First-principles data

hexagonal GaN, complex formed by Al on the Ga site and a Ga vacancy, net spin 3 μB at charge 0 and 2 μB at charge -1 by DFT-HSE06 (remark: the spin is unsure; other motions may carry the capture; the carrier moves to other atoms on the way, and a lower barrier may exist; such barriers missed their lab check, and real ones can be far lower) → non-radiative electron-capture barrier by Marcus theory, starting from charge state 0 0.95 eV
InGaZnO4 in #10, complex formed by Si on the Ga site and the F interstitial, with its cations ordered, net spin 2 μB at charge +2 and 1 μB at charge +1 by HISS (remark: the same atoms are lower as another defect; the pair isn't bound at some charges; such barriers missed their lab check, and real ones can be far lower) → non-radiative electron-capture barrier by Marcus theory, starting from charge state +2 0.78 eV, classical hole capture barrier at charge +1 from the configuration coordinate diagram 0.09 eV, nonradiative hole capture barrier in the Marcus approximation, charge state +1 before capture 0.10 eV
3C-SiC in #216, Ag on the Si site, net spin 2 μB at charge -1 and 1 μB at charge -2 by DFT-r2SCAN (remark: the spin is unsure; one charge would lose its carrier to a band; from an extrapolated curve; such barriers missed their lab check, and real ones can be far lower) → non-radiative electron-capture barrier by Marcus theory, starting from charge state -1 0.07 eV
wurtzite AlN in P63mc, Ge on Al's site next to a vacancy of N, net spin 0 μB at charge +2 and 1 μB at charge +1 by DD-r2SCAN (remark: such barriers missed their lab check, and real ones can be far lower) → non-radiative electron-capture barrier by Marcus theory, starting from charge state +2 1.05 eV, nonradiative hole capture barrier in the Marcus approximation, charge state +1 before capture 1.45 eV
zinc-blende GaP, Pt on the Ga site, net spin 0 μB at charge -1 and 1 μB at charge -2 by DFT-r2SCAN (remark: the spin is unsure; a lower electronic state was found; other motions may carry the capture; the carrier changes its orbital on the way; such barriers missed their lab check, and real ones can be far lower) → nonradiative hole capture barrier in the Marcus approximation, charge state -2 before capture 1.16 eV
beta-Si3N4 in #176, complex formed by the O interstitial and the O interstitial, net spin 0 μB at charge 0 and 1 μB at charge -1, in a metastable form at charge 0 by DFT-HSE06 (remark: such barriers missed their lab check, and real ones can be far lower) → non-radiative electron-capture barrier by Marcus theory, starting from charge state 0 1.91 eV, nonradiative hole capture barrier in the Marcus approximation, charge state -1 before capture 0.04 eV
diamond cubic Si, complex formed by substitutional S and substitutional Te, net spin 0 μB at charge +2 and 1 μB at charge +1 by DD-r2SCAN (remark: such barriers missed their lab check, and real ones can be far lower) → non-radiative electron-capture barrier by Marcus theory, starting from charge state +2 1.30 eV
α-quartz SiO2 in #154, complex formed by F on the O site and S on the O site, net spin 1 μB at charge 0 and 0 μB at charge -1, in a metastable form at charge 0 by DFT-r2SCAN (remark: it has rearranged away from the named sites; one charge is never the lowest (negative U); other motions may carry the capture; the carrier moves to other atoms on the way, and a lower barrier may exist; one vibration describes it poorly; such barriers missed their lab check, and real ones can be far lower) → nonradiative hole capture barrier in the Marcus approximation, charge state -1 before capture 0.11 eV
corundum (Al2O3), complex formed by Ga on the Al site and an O vacancy, net spin 0 μB at charge 0 and 1 μB at charge -1 by DD-r2SCAN (remark: such barriers missed their lab check, and real ones can be far lower) → non-radiative electron-capture barrier by Marcus theory, starting from charge state 0 0.00 eV
antiferrodistortive SrTiO3, Ni on the Ti site, net spin 0 μB at charge 0 and 1 μB at charge -1 by HISS (remark: one charge is never the lowest (negative U); the carrier changes its orbital on the way; depends on the cell's size; may include a distortion of the host itself; such barriers missed their lab check, and real ones can be far lower) → non-radiative electron-capture barrier by Marcus theory, starting from charge state 0 0.54 eV, classical hole capture barrier at charge -1 from the configuration coordinate diagram 0.01 eV, nonradiative hole capture barrier in the Marcus approximation, charge state -1 before capture 0.02 eV
Ge-I, As-vacancy complex, net spin 0 μB at charge -1 and 1 μB at charge -2 by DFT-HSE06 (remark: the spin is unsure; other motions may carry the capture; depends on the cell's size; such barriers missed their lab check, and real ones can be far lower) → nonradiative hole capture barrier in the Marcus approximation, charge state -2 before capture 0.45 eV
monoclinic HfO2, Fe interstitial, net spin 3 μB at charge +3 and 4 μB at charge +2 by DFT-HSE06 (remark: a lower electronic state was found; such barriers missed their lab check, and real ones can be far lower) → non-radiative electron-capture barrier by Marcus theory, starting from charge state +3 1.21 eV